First-principles data

LDA gives ordered Mg<sub>0.2</sub>Zn<sub>0.8</sub>S<sub>0.6</sub>Se<sub>0.4</sub> (space group R3m) an electron effective mass of 0.14 electron masses. PBEsol gives Ag<sub>2</sub>LiSe<sub>4</sub>Ta (space group I-4) (uniaxial [100] strain of -3%) (remark: doubtful) an electron effective mass of 0.75 electron masses. r²SCAN predicts that Gd<sub>2</sub>HfN<sub>2</sub>S<sub>2</sub> (space group I4/mmm) has an electron effective mass of 0.25 electron masses. PBEsol gives GeNO<sub>2</sub>Sc (space group Imma) (at the lattice parameters of ScTiNO<sub>2</sub>) an electron effective mass of 1.01 electron masses. AK13 predicts that SrPb2Te2Se (space group Immm) (remark: doubtful) has an electron effective mass of 0.30 electron masses. r²SCAN gives Ag<sub>2</sub>BaO<sub>3</sub>SeSi (space group Cmm2) (+2% (100) biaxial strain) an electron effective mass of 0.36 electron masses. WC predicts that Pb<sub>2</sub>S<sub>2</sub>Se<sub>3</sub>Zn<sub>3</sub> (space group Imm2) (remark: doubtful: the gap is so narrow that the bands may be inverted) has an electron effective mass of 1.37 electron masses. PBEsol predicts that O<sub>9</sub>Si<sub>4</sub>Sn (space group C2) (P = 4.5 GPa) (remark: doubtful) has an electron effective mass of 1.50 electron masses.